Computed values

Calculations on a neutral Ag interstitial in Ca6Ag16N (space group Im-3m) (46-atom cell, from the pure elements) with PET-OMat-S (machine-learned potential) yield a formation energy of 1.77 eV.